[r2SCAN] Ti2Ru [I4/mmm], (100)-oriented surface, thickness t = 7.6 Å: vacuum work function = 3.6 eV
[LDA] ordered In0.875Ga0.125P0.875Sb0.125 [Cm]: computed occupied-unoccupied gap = 0.027 eV
[HSE06] Ti12NiAl3 [P4/mmm]: electronic DOS in a window of about ±0.4 eV centered on the Fermi energy = 0.839 states/eV per atom
[r2SCAN] NiAuIn2 [P-3m1], (10-10) surface, 3.6 Å film: E_surf = 0.9 J/m^2
[PBEsol] KMoPO5Cl [P4/nmm], (100)-oriented surface, thickness t = 6.4 Å: highest spin magnetic moment among all atomic sites = 0.455 μ_B
[r2SCAN+SOC] RhPt [I41/amd], (110) surface, 8.2 Å film: electronic DOS in a window of about ±0.2 eV centered on the Fermi energy = 1.767 states/eV per atom
[MACE-MPA-0 (machine-learned potential)] ordered InAs0.75Sb0.25 [I-42m], neutral As vacancy (site 1 of 2), 32-atom supercell, elemental reference states: defect formation energy = 1.6 eV
[r2SCAN+D3(BJ)] YInSe3 [P3m1], neutral Se vacancy (next to 1 In), 35-atom supercell, elemental reference states: defect formation energy = 2.2 eV
[PBEsol] ordered In0.5Al0.5P0.5Sb0.5 [R3m], (11-20)-oriented surface, thickness t = 10.5 Å: E_surf = 0.3 J/m^2
[PET-MAD-S 1.6 (machine-learned potential)] ordered YSc1.5In0.5N3 [Pmmm], In-site Cd, on 1 of 4 sublattice sites: substitution energy = 0.6 eV
[r2SCAN] stannite-type CZGS, Zn-site Ag, on 1 of 5 sublattice sites: a-axis length = 5.319 angstrom, lattice parameter c = 10.57 angstrom, mean dopant–neighbour distance over the 4 closest atoms = 2.500 angstrom, relative change in volume per atom = 0.936 %
[PBEsol] TbIr2Ge2 [P4/nmm]: net spin moment = 1.2 μ_B/atom
[PET-MAD-S 1.6 (machine-learned potential)] ordered Cd0.4Hg0.6S0.2Te0.8 [Cm]: lowest zone-center optical phonon frequency (negative if imaginary) = 17.79 cm⁻¹
[HSE06] ordered ZnSe0.2Te0.8 [Cm], neutral Te vacancy (site 2 of 4), supercell of 30 atoms: computed largest energy gap near the Fermi level = 1.976 eV, computed occupied-unoccupied gap = 1.976 eV
[DSH+SOC] Ag4CdGe2S7 [Cc]: computed largest energy gap near the Fermi level = 2.275 eV, computed occupied-unoccupied gap = 2.275 eV
[PBEsol] B2 cobalt aluminide [Pm-3m], Al-site W, on 1 of 16 sublattice sites: electronic DOS in a window of about ±0.4 eV centered on the Fermi energy = 0.595 states/eV per atom, spin polarisation near the Fermi level = 16.06 %, cell spin magnetic moment = 2.992 μ_B, highest spin magnetic moment among all atomic sites = 0.231 μ_B